First-principles data

HF adsorbed on Si-terminated TaSi2(10-12) precovered with 19.6 F per nm² (1.53 nm² cell) was studied in rev-vdW-DF2 (remark: this method missed its lab check on clean surfaces; the surface itself rearranges; the layer rearranges into a lower form than its reference; the layer has a lower arrangement that the search missed; may include a further rebuilding of the surface), where its adsorption energy (negative if bound) equals -0.59 eV.
Within rev-vdW-DF2, Cu(acac)2 adsorbed on Al-terminated θ-CuAl2(001) precovered with 1.6 CH3CH(CH2)CH3 per nm² (1.83 nm² cell, acac: acetylacetonate) (remark: this method missed its lab check on clean surfaces; the surface itself rearranges; a bond is so stretched that an adsorbate may be little more than its pieces; the layer rearranges into a lower form than its reference; an adsorbed state may be short-lived; it may split as it lands) is found to have an adsorption energy (negative if bound) of -4.93 eV.
Within rev-vdW-DF2, HI adsorbed on Mo(110) precovered with 1.1 PhMe per nm² (slab cell with a surface area of 1.75 nm²) (remark: this method missed its lab check on clean surfaces) is found to have an adsorption energy (negative if bound) of -0.85 eV.
HI adsorbed on the Ru(0001) surface precovered with 2.9 × 10^14 PF3/cm² (slab cell with a surface area of 1.02 nm²) was studied in r2SCAN+rVV10//rev-vdW-DF2 (remark: the same calculation in rev-vdW-DF2 missed its lab check on clean surfaces), where its adsorption energy (negative if bound) equals -1.16 eV.
Within r2SCAN+rVV10//rev-vdW-DF2, atomic Cl coadsorbed with a pre-existing SiCl adlayer (3.9 nm⁻²) on Si-terminated NbSi2(10-12) (slab cell with a surface area of 1.53 nm²) (remark: the same calculation in rev-vdW-DF2 missed its lab check on clean surfaces) is found to have an adsorption energy (negative if bound) of -3.43 eV and a change in adsorption energy from the clean surface (positive if weaker) of 0.38 eV.
Within r2SCAN+rVV10//rev-vdW-DF2, RhH(PF3)4(ads) on H-precovered Rh(111) with an H areal density of 7.6 × 10^14 cm⁻² (slab cell with a surface area of 1.57 nm²) (remark: the same calculation in rev-vdW-DF2 missed its lab check on clean surfaces; the slab's lower magnetic state isn't used) is found to have an adsorption energy (negative if bound) of -2.52 eV.
Within RPBE//rev-vdW-DF2, Co(CO)4(ads) on (Al,Co)-terminated CoAl(110) with CH3(ads) already present at 4.4 nm⁻² (slab cell with a surface area of 0.91 nm²) (remark: the same calculation in rev-vdW-DF2 missed its lab check on clean surfaces; the layer rearranges into a higher form than its reference, and a lower one may exist; a pose with a barely broken bond is lower; an adsorbed state may be short-lived; it may split as it lands) is found to have an adsorption energy (negative if bound) of -1.50 eV and a change in adsorption energy from the clean surface (positive if weaker) of 0.91 eV.
Within RPBE//rev-vdW-DF2, MoBr4 adsorbate on tetragonal MoSi2(112) (Si termination) precovered with CH3 at 6.5 nm⁻² (slab cell with a surface area of 1.24 nm²) (remark: the same calculation in rev-vdW-DF2 missed its lab check on clean surfaces; the surface itself rearranges; the layer rearranges into a higher form than its reference, and a lower one may exist; an adsorbed state may be short-lived; the layer has a lower arrangement that the search missed; may include a further rebuilding of the surface) is found to have an adsorption energy (negative if bound) of 0.71 eV.
SiH3CH3 adsorbed on Ru/Si-terminated CsCl-type RuSi(110) precovered with 8.2 CH3 per nm² (0.97 nm² cell) was studied in RPBE//rev-vdW-DF2 (remark: the same calculation in rev-vdW-DF2 missed its lab check on clean surfaces; the surface itself rearranges; the layer rearranges into a higher form than its reference, and a lower one may exist), where its adsorption energy (negative if bound) equals 0.94 eV.
H2 on the Si-terminated PtSi(011) surface (axes b < a < c) with a precoverage of 6.3 Cl per nm² (slab cell with a surface area of 1.58 nm²) was studied in rev-vdW-DF2 (remark: this method missed its lab check on clean surfaces), where its adsorption energy (negative if bound) equals -0.05 eV.
Within RPBE//rev-vdW-DF2, CoCp(CO)2 adsorbed on Si-terminated CoSi2(111) precovered with 2.0 (Cp) per nm² (1.49 nm² cell) (remark: the same calculation in rev-vdW-DF2 missed its lab check on clean surfaces; the search may have missed a lower arrangement of the layer) is found to have an adsorption energy (negative if bound) of 0.48 eV and a change in adsorption energy from the clean surface (positive if weaker) of 0.43 eV.
RuO4/fluorinated rutile-TiO2(110) (F_t 5.2 nm⁻², F_br 5.2 nm⁻²) (molecular adsorption, coverage 0.87 nm⁻²) was studied in RPBE-D3//r2SCAN+rVV10 (remark: not checked against measurements; depends on the slab's thickness; the surface is metastable, as it has a lower form), where its adsorption energy (negative if bound) equals -0.34 eV.